DFT results

amorphous Al2Y, melt-quenched
functional: PBEsol
remark: a learned potential made the glass
density: 3.70 g/cm³
volume change from the Fd-3m crystal with as many atoms (uncertain by 0.5 points or more): 7.6 %

wurtzite-phase ZnO with an uncompensated oxygen vacancy concentration of 2.08% of O sites, fully relaxed Zn48O47 supercell
functional: r2SCAN+rVV10
density: 5.803 g/cm³
effective polar phonon frequency (perpendicular to c): 397 cm-1
effective polar phonon frequency (along c): 380 cm-1

solid Al2(OSiMe3)2H4, molecular crystal, space group C2/c, Z = 2 in the primitive cell
functional: rev-vdW-DF2
density: 1.113 g/cm³
lattice constant along the unique axis: 7.618 Å

solid In(CH2tBu)(acac)(Me) (CH2tBu has SMILES CC(C)(C)[CH2-]), molecular crystal, space group P21/c, 4 formula units per primitive cell
functional: rev-vdW-DF2
density: 1.566 g/cm³
lattice constant along the unique axis: 7.295 Å
lowest optical phonon wavenumber at Γ: 28 cm-1

P42/nmc tetragonal modification of Hf0.5Zr0.5O2, +1% biaxial strain relative to the polar phase's (001) plane, lowest-energy orientation for this phase, one Hf16Zr16O64 SQS cell
functional: r2SCAN+rVV10
density: 8.145 g/cm³
effective polar phonon frequency: 140 cm-1

AlLi (space group Fd-3m, no. 227), random distribution of Al on the Li sublattice, concentration 12% on the lithium sublattice, 6.2 per 100 sites overall
functional: PBEsol
remark: a cell changed shape, which a film might not allow
density: 1.88 g/cm³
volume change from the perfect crystal with as many sites (uncertain by 0.5 points or more): 1.1 %

ZrO2 in the tetragonal P42/nmc structure with Gd replacing 6.25% of the cations, charge-balanced by vacancies on 1.56% of the O sites, -3% biaxial strain relative to the polar phase's (111) plane, lowest-energy orientation for this phase, one Zr30Gd2O63 SQS cell
functional: r2SCAN+rVV10
remark: the tetragonal cell is distorted, and is tetragonal only on average
density: 6.140 g/cm³
effective polar phonon frequency: 279 cm-1

polar orthorhombic (Pca21) Hf0.5Zr0.5O2 with Gd on 6.25% of the cation sites, Ce on 3.12% of the cation sites and compensating vacancies on 1.56% of the O sites, stress-free, one quasi-random Zr15Hf14Gd2CeO63 cell
functional: r2SCAN+rVV10
density: 8.093 g/cm³
effective polar phonon frequency: 296 cm-1